Simulation summary

Within r²SCAN+U, VWF6 (R-3) is found to have an effective density of states at the valence band edge at room temperature of 2.2e+21 per cm³ and an energy separation to the next valence band of the same spin of 0.00 eV. CeCoCl6 (P-1) was studied in r²SCAN+U+rVV10, where its effective density of states at the valence band edge at room temperature equals 6.5e+20 per cm³ and its energy separation to the next valence band of the same spin equals 0.10 eV. PbAm3I8 (P3m1) was studied in r²SCAN+rVV10, where its effective density of states at the valence band edge at room temperature equals 1.5e+20 per cm³, its energy separation to the next valence band of the same spin equals 0.00 eV and its splitting between the highest spin-up and highest spin-down valence states equals 2.38 eV. Within r2SCAN, BiAm3Sn4O14 (R-3m) is found to have an effective density of states at the valence band edge at room temperature of 2.4e+20 per cm³, an energy separation to the next valence band of the same spin of 0.00 eV and a splitting between the highest spin-up and highest spin-down valence states of 2.27 eV.